compound  space group  case  method  result  observed
W2Mo2S7Se  Pm  -1.6% biaxial strain in the (001) plane  HSE06@PBE  theoretical minimum direct band gap 1.815 eV  -
monoclinic ZrPtGe2Si2  #5  -  MACE-MPA-0 (machine-learned potential)  atomic volume 17 Å³/atom  -
geikielite (MgTiO3)  R-3  -  HSE03  theoretical minimum direct band gap 4.979 eV  band gap 3.7 eV (geikielite)
rhombohedral Co3NiSi8  #166  -2% axial strain in the [1-100] direction  PET-OMAD-S (machine-learned potential)  atomic volume 12 Å³/atom  -